We ran PBEsol on LaScMo$_{10}$ intermetallic (I4/mmm) and found that its v$_L$ (polycrystal) is 5.475 km/s, its shear sound speed (polycrystalline) is 2.917 km/s and its elastic-constant Debye temperature T$_D$ is 380.7 K.
We ran MACE-MPA-0 (machine-learned potential) on ZrNi$_4$Cu intermetallic (F$\bar{4}$3m) and found that its v$_L$ (polycrystal) is 5.893 km/s, its shear sound speed (polycrystalline) is 3.127 km/s and its elastic-constant Debye temperature T$_D$ is 444.0 K.
When lanthanum yttrium scandium oxide (La$_2$YScO$_6$) (R3) is calculated with HSE06, the v$_L$ (polycrystal) is 6.019 km/s, the shear sound speed (polycrystalline) is 3.040 km/s and the elastic-constant Debye temperature T$_D$ is 410.4 K.
When ReMn$_2$Ga intermetallic (Fm$\bar{3}$m) is calculated with HSE12, the v$_L$ (polycrystal) is 6.341 km/s, the shear sound speed (polycrystalline) is 3.594 km/s and the elastic-constant Debye temperature T$_D$ is 519.2 K.
When Ir$_7$Ru intermetallic (P$\bar{6}$m2) is calculated with r2SCAN, the v$_L$ (polycrystal) is 5.252 km/s, the shear sound speed (polycrystalline) is 2.724 km/s and the elastic-constant Debye temperature T$_D$ is 374.5 K.
We ran r2SCAN on NiCoAl intermetallic (Cmcm) and found that its v$_L$ (polycrystal) is 6.489 km/s, its shear sound speed (polycrystalline) is 3.490 km/s and its elastic-constant Debye temperature T$_D$ is 514.2 K.
When Ba4Tl3InBi2As2 (Cm) is calculated with r2SCAN, the v$_L$ (polycrystal) is 2.755 km/s, the shear sound speed (polycrystalline) is 1.543 km/s and the elastic-constant Debye temperature T$_D$ is 153.1 K.
We ran PBEsol on CsCl-type RhY and found that its v$_L$ (polycrystal) is 4.565 km/s, its shear sound speed (polycrystalline) is 2.135 km/s and its elastic-constant Debye temperature T$_D$ is 266.6 K.
When CaPdBi intermetallic (F$\bar{4}$3m) is calculated with PET-OMAD-S (machine-learned potential), the v$_L$ (polycrystal) is 3.468 km/s, the shear sound speed (polycrystalline) is 1.853 km/s and the elastic-constant Debye temperature T$_D$ is 210.9 K.
When BeCd$_2$SeTe$_3$Zn (Amm2) is calculated with PBEsol, the v$_L$ (polycrystal) is 3.704 km/s, the shear sound speed (polycrystalline) is 1.915 km/s and the elastic-constant Debye temperature T$_D$ is 210.7 K.
We ran PBEsol on AsCa$_2$Mg$_2$P$_3$Sr$_2$ (Cm) and found that its v$_L$ (polycrystal) is 5.303 km/s, its shear sound speed (polycrystalline) is 3.165 km/s and its elastic-constant Debye temperature T$_D$ is 359.0 K.
When BGaIn$_2$P$_3$Sb (Pmm2) is calculated with PET-OMAD-S (machine-learned potential), the v$_L$ (polycrystal) is 4.805 km/s, the shear sound speed (polycrystalline) is 2.522 km/s and the elastic-constant Debye temperature T$_D$ is 300.0 K.
We ran PBEsol on HfZr2In9 (Fmmm) and found that its v$_L$ (polycrystal) is 4.275 km/s, its shear sound speed (polycrystalline) is 2.496 km/s and its elastic-constant Debye temperature T$_D$ is 295.5 K.
When tin silicide (SnSi$_5$) (Imm2) is calculated with r2SCAN, the v$_L$ (polycrystal) is 7.094 km/s, the shear sound speed (polycrystalline) is 4.256 km/s and the elastic-constant Debye temperature T$_D$ is 498.8 K.
When half-Heusler AlGeLi is calculated with AM05, the v$_L$ (polycrystal) is 6.321 km/s, the shear sound speed (polycrystalline) is 4.025 km/s and the elastic-constant Debye temperature T$_D$ is 503.6 K.
When VAg$_3$ intermetallic (Pm$\bar{3}$m) is calculated with SevenNet-l3i5 (machine-learned potential), the v$_L$ (polycrystal) is 3.942 km/s, the shear sound speed (polycrystalline) is 1.942 km/s and the elastic-constant Debye temperature T$_D$ is 248.9 K.